DFT results

According to r²SCAN+rVV10, orthorhombic O3PbSr (Pnma) has a K0 of 129 GPa. According to r²SCAN, LiPdCd3 (Cmcm) has a K0 of 75 GPa. According to r²SCAN+rVV10, Cu2InO4 (I41/a) has a K0 of 183 GPa. According to r²SCAN+rVV10, face-centered cubic Pt has a K0 of 286 GPa. Experimentally, Pt (Fm-3m) has a bulk modulus of 278.3 GPa (298 K, isothermal). According to r²SCAN+rVV10, CuKTe (P63/mmc) has a K0 of 35 GPa. At the r²SCAN+rVV10 level, Pd3Pt4Al (I4/mmm) shows a K0 of 237 GPa. According to r²SCAN, In4Pt3 (R-3m) has a K0 of 113 GPa. According to r²SCAN, Au3Sb4Y3 (I-43d) has a K0 of 86 GPa. According to r²SCAN, AuInLa (P-62m) has a K0 of 78 GPa. According to r²SCAN, Co3Si (P63/mmc) has a K0 of 216 GPa. According to r²SCAN, Ba2O7Sb2 (Cmcm) has a K0 of 110 GPa. According to r²SCAN+rVV10, IrLaMg3 (Pnma) has a K0 of 50 GPa.